| Crystal | Case | Method | Remark | Result |
|---|---|---|---|---|
| reaction Ir(CH2CHCHCH2)(Cp)* → Ir(CH2CHCHCH2)* + (Cp)* on Ir(100) | - | harmonic transition-state theory on RPBE//rev-vdW-DF2 | no saddle was found on the path | common logarithm of the rate constant of the back reaction in s⁻¹ per site, at 300 °C and unit coverages -19.7; common logarithm of the reaction probability per molecule striking the surface from the gas at 300 °C -7.7 |
| amorphous In-Zn-O with In:Zn = 1:1 | O atom (neighbours Zn at 1.99 Å (which has 4 O), In at 2.13 Å (5 O), In at 2.14 Å (5 O), In at 2.15 Å (5 O); 2.81 Å from the defect) at an O vacancy (charge +2; the missing O was bonded to 3 In and 1 Zn; nearest metals In at 2.0 Å, Zn at 2.2 Å, In at 2.4 Å, In at 2.5 Å and In at 3.5 Å) | LAK with a full core hole on r2SCAN geometries | such values missed their lab check; a learned potential made the glass | O K-edge absorption onset shift relative to the same atom without the defect -0.19 eV; change in oxygen K-edge X-ray absorption centroid energy from that of the same atom without the defect -0.03 eV |
| a-InGaZnO (In:Ga:Zn = 1:3:2) | In atom (neighbours O at 2.07, 2.22, 2.24, 2.25, 2.26 and 2.32 Å; nearest metal Ga at 3.10 Å), undefected host, quenched structure no. 8 | r²SCAN | not checked against measurements; a learned potential made the glass | In 1s binding energy shift in the initial-state approximation, relative to the In mean in the pristine film 0.24 eV |
| amorphous InGaZnO4 with 6.9 OH per nm² | band of the bend of OH bonded to Ga and In (the lower in wavenumber of 2 such; one mode per cell) at the reacting site after the step O-H* + HfCl4 → O-HfCl3* + HCl, 1.2 nm² cell | rev-vdW-DF2 | such values missed their lab check in r2SCAN+rVV10; one small patch, and a learned potential made the glass; the product may have lower forms | harmonic frequency 859 cm-1 |
| Ge dangling bond (backed by two Si and one Ge) with N in place of the Ge near the interface of SiO2 on relaxed Si0.5Ge0.5(001) | Si₀.₅Ge₀.₅ side of interface 1, d = 1.4 Å | HSE06 | one site in one model; this method missed its lab check | one third of the trace of the 73Ge hyperfine tensor A, atom with the most spin, charge state -1 -340.6 MHz |
| t-phase ZrO₂ (P42/nmc) with 12.5% Pr (cation-site basis) and 3.12% compensating O vacancies (O-site basis) | zero pressure, one Zr₂₈Pr₄O₆₂ SQS | r²SCAN | the same calculation in r2SCAN+rVV10 missed its lab check | ⟨ε^S⟩, static relative permittivity 41.2; lowest eigenvalue of the clamped static dielectric tensor 25.4; intermediate principal value of the clamped static dielectric tensor 41.3; largest principal static dielectric constant at fixed strain 57.0 |
| a shorted capacitor of wurtzite Al0.67Sc0.33N (0001) between Pt(111) electrodes | 8 cation planes thick, ordered alloy with zigzag chains of the rarer cation, fcc Pt strained to fit the film, single domain, with In in place of all the outermost cations at its top interface, polarized toward the top interface | r2SCAN+rVV10 | not checked against measurements | out-of-plane strain at the film centre with respect to bulk constrained to the same in-plane lattice 0.8 %; mean out-of-plane polar shift between the cation and anion sublattices in the bulk 0.50 Å |
| Hf replacing In near the interface of an amorphous HfO₂ layer on amorphous In₃GaZn₂O₈ | 4.6 Å into the amorphous In3GaZn2O8 from interface 1, at a site bonded to 6 O, Fermi level at the VBM of amorphous In3GaZn2O8, against hcp Hf and tetragonal In | r²SCAN | one site in one model; not checked against measurements | formation energy of the +1 charge state -6.98 eV |
| aminated m-HfO₂(001) (3.8 bridging NH₂, 3.8 bridging OH per nm²) with adsorbed CO₂ | not dissociated, surface concentration 0.95E14 cm-2 | rev-vdW-DF2//r2SCAN+rVV10 | not checked against measurements; the surface is metastable, as it has a lower form; at best metastable, as a reacted form is lower in r2SCAN+rVV10 | binding energy to the surface (negative if bound) -0.25 eV |
| grain boundary diffusion of Ca along the Σ5 (210)[001] symmetric tilt grain boundary in fcc Rh | - | r²SCAN | this method missed its lab check; may depend on the cell's width | activation energy for migration of the Ca interstitial or interstitialcy along [001] 2.21 eV; activation energy for migration of the Ca interstitial or interstitialcy along [1-20] 2.40 eV |
| inward diffusion of F at the Sc-terminated ScSi(010) surface | axes c < a < b, the most weakly bound atom of an adsorbed layer of 5.2 F atoms/nm² (3 per cell), with the others left on the surface, from its most stable site on the surface to that up to 2.15 Å deep | RPBE + harmonic transition-state theory on rescaled rev-vdW-DF2 geometries and vibrations | not checked against measurements; a lower route may have been missed; the saddle leads to a state with another adatom moved | log₁₀ rate constant (s⁻¹) at 200 °C -22.4; log₁₀ rate constant (s⁻¹) at 300 °C -16.5; log₁₀ rate constant (s⁻¹) at 400 °C -12.3 |
| amorphous Ga-Zn-O with Ga:Zn = 2:1 | Ga atom (neighbours O at 1.89, 1.90, 2.08 and 2.12 Å; H at 1.63 Å; nearest metal Ga at 2.96 Å; 1.63 Å from the defect) at an O vacancy holding one H (charge -1; as H on metal; the missing O was bonded to 2 Ga and 1 Zn; nearest metals Ga at 1.6 Å, Zn at 1.8 Å, Ga at 3.1 Å, Zn at 3.4 Å and Ga at 3.5 Å) | HSE06 ΔSCF on r2SCAN geometries | not checked against measurements; a learned potential made the glass; metals trap two of the electrons; without the cell's charged background, about 0.2 eV higher per unit of positive charge | EB(Ga 2p) − ⟨EB(Ga 2p, defect-free film)⟩ 0.21 eV |
| interstitial O near the interface of Al2O3 on cation-terminated In0.5Ga0.5As(001) | 0.7 Å into the In0.5Ga0.5As from interface 2, the lower cation-terminated (001) face of In0.5Ga0.5As against Al2O3, bonded to 1 As + 1 In at charge +2, bonded to 1 Al + 1 Ga + 1 In at charge -2 | r²SCAN | one site in one model; shallow levels aren't counted | stable charge state across the In₀.₅Ga₀.₅As band gap 0.00 e |
| a-InGaZnO (In:Ga:Zn = 1:1:4) | Zn atom (bonded to 4 O; 3.74 Å from the defect) at an O vacancy holding one H (charge -1; as H on metal; the missing O was bonded to 1 In, 1 Ga and 2 Zn; nearest metals Ga at 1.9 Å, Zn at 2.1 Å, In at 2.4 Å, Zn at 2.6 Å and In at 3.3 Å) | r²SCAN | not checked against measurements; a learned potential made the glass; it may ionize in a larger cell; metals trap two of the electrons, and in HSE06 such forms are almost never as stable as charge +1; without the cell's charged background, about 0.2 eV higher per unit of positive charge; with the core hole its sign may differ | Zn 1s binding energy shift in the initial-state approximation, relative to the Zn mean in the pristine film 0.20 eV; initial-state Zn 1s core-level shift (CLS) from the same atom's binding energy in the pristine structure -0.02 eV |
| α-cristobalite SiO₂(101) surface with 4.9 single silanol groups per nm² | band of the Si-O stretch of OH bonded to Si (mixed with the motion of the slab's own bonds; bend of OH bonded to Si; the higher in wavenumber of 2 such; 2 modes per cell) at the reacting site after the step O-H* + SiMe2(NMe2)2 → O-SiMe2(NMe2)* + HNMe2, slab model with a cell area of 1.6 nm² | PBEsol | not checked against measurements; the product may have lower forms; rough, from few k-points | IR intensity per cell summed over both in-plane directions 240 km/mol |
| cubic boron arsenide | point defect V_{As}, spin state with total moment 0 μB for defect charge +1 and 1 μB for defect charge 0 | HISS | the same atoms are lower as another defect | mass-weighted displacement ΔQ between charge states +1 and 0 0.82 amu^½ Å; ΔR_max between charge states +1 and 0 0.05 Å |